Simulation summary

ωB97M-V without VV10//ωB97X-D3(BJ) run on gaseous Ga(C5Me5)Me, name: methyl(pentamethylcyclopentadienyl)gallium finished: magnitude of the dipole moment = 0.78 D
scalar-relativistic r²SCAN run on isolated neutral Tl–Bi atom pair, lowest state found, a positive value means Bi is the positive end of the dipole finished: dipole moment at a separation of 1.6 Å = -0.71 D, dipole moment at a separation of 1.8 Å = -1.09 D, dipole moment at a separation of 2 Å = -1.45 D, dipole moment at a separation of 2.2 Å = -0.59 D, dipole moment at a separation of 2.4 Å = -1.10 D, dipole moment at a separation of 2.6 Å = -1.68 D
ωB97X-D3(BJ) run on gaseous Nb(CH3O)Cl4 finished: permanent electric dipole moment (μ) = 4.35 D
ωB97M-V without VV10//ωB97X-D3(BJ) run on gaseous AlMe(NMe2)2, name: bis(dimethylamido)(methyl)aluminium finished: magnitude of the dipole moment = 0.17 D
ωB97M-V without VV10//ωB97X-D3(BJ) run on gaseous BF(NH3), name: amminefluoroboron finished: magnitude of the dipole moment = 2.29 D
scalar-relativistic r²SCAN run on an isolated pair of neutral Hf and Pb atoms, lowest electronic state found, positive if the Pb end is positive finished: dipole moment at a separation of 1 Å = -5.83 D, dipole moment at a separation of 1.1 Å = -6.17 D, dipole moment at a separation of 1.2 Å = -1.70 D, dipole moment at a separation of 1.3 Å = -3.81 D, dipole moment at a separation of 1.4 Å = -3.79 D, dipole moment at a separation of 1.5 Å = -3.56 D
PBE0-D3(BJ) run on gaseous BH2(tBu) finished: magnitude of the dipole moment = 0.67 D, ε_HOMO = -8.11 eV, calculated E_gap (HOMO-LUMO) = 6.92 eV, ZPE = 370.6 kJ/mol, standard molar entropy S°_m(298 K) = 334 J/(mol K), harmonic wavenumber of the strongest infrared band = 2638 cm⁻¹
ωB97M-V without VV10//ωB97X-D3(BJ) run on gaseous Mo(NtBu)2(OH)2, name: bis(tert-butylimido)dihydroxomolybdenum finished: magnitude of the dipole moment = 2.26 D
scalar-relativistic r²SCAN run on isolated neutral Cl–Ga atom pair, lowest state found, a positive value means Ga is the positive end of the dipole finished: dipole moment at a separation of 1.8 Å = -0.47 D, dipole moment at a separation of 2 Å = 0.87 D
PBE0-D3(BJ) run on gaseous Ir(thd)3, thd: 2,2,6,6-tetramethyl-3,5-heptanedionato finished: magnitude of the dipole moment = 0.04 D, ε_HOMO = -5.62 eV, calculated E_gap (HOMO-LUMO) = 4.63 eV, ZPE = 2234.9 kJ/mol, standard molar entropy S°_m(298 K) = 1069 J/(mol K), harmonic wavenumber of the strongest infrared band = 1616 cm⁻¹
rev-vdW-DF2 run on gaseous Cu(C14H28N3OS)2 (C14H28N3OS has SMILES CC(C)N(C(=O)N=C([S-])N(C(C)C)C(C)C)C(C)C), from the crystal with space group P-1, 1 formula unit per primitive cell finished: net dipole moment = 0.00 D, average copper–oxygen bond length = 1.941 Å, average copper–sulfur bond length = 2.271 Å
ωB97M-V without VV10//ωB97X-D3(BJ) run on gaseous Si2Me6, name: hexamethyldisilane finished: magnitude of the dipole moment = 0.00 D
scalar-relativistic r²SCAN run on isolated neutral He–V atom pair, lowest state found, a positive value means V is the positive end of the dipole finished: dipole moment at a separation of 0.25 Å = 0.07 D, dipole moment at a separation of 0.3 Å = 0.12 D, dipole moment at a separation of 0.35 Å = 0.24 D, dipole moment at a separation of 0.4 Å = 0.42 D, dipole moment at a separation of 0.45 Å = 0.63 D, dipole moment at a separation of 0.5 Å = 1.69 D
scalar-relativistic r²SCAN run on an isolated pair of neutral Ga and W atoms, lowest electronic state found, positive if the W end is positive finished: dipole moment at a separation of 2.4 Å = 0.77 D
PBE0-D3(BJ) run on gaseous CH3CCN(CH3)CH3 finished: μ_D = 0.91 D, ε_HOMO = -5.67 eV, calculated ΔE_HOMO-LUMO = 5.48 eV, zero-point energy = 340.6 kJ/mol, S° at 298 K = 363 J/(mol K)
scalar-relativistic r²SCAN run on isolated neutral K–Ge atom pair, lowest state found, a positive value means Ge is the positive end of the dipole finished: dipole moment at a separation of 1.8 Å = -6.46 D, dipole moment at a separation of 2 Å = -6.67 D, dipole moment at a separation of 2.2 Å = -6.01 D, dipole moment at a separation of 2.4 Å = -7.21 D, dipole moment at a separation of 2.6 Å = -8.02 D